Computed values

hybrid DFT (HSE06) predicts that Al on La's site next to a vacancy of O in hexagonal La2O3 [P-3m1] (charge +1, spin 1/2, on the O site with 6 La at a mean 2.73 Å, about Cs symmetry, nucleus: La with 6 O at 2.34 to 2.70 Å, with the most spin) (remark: the isotropic part lacks core polarization) has a smallest-magnitude principal value of the ¹³⁹La hyperfine tensor of 202 MHz, an intermediate-magnitude principal value of the ¹³⁹La hyperfine tensor of 203 MHz and a ¹³⁹La A-tensor principal component (largest in magnitude) of 293 MHz.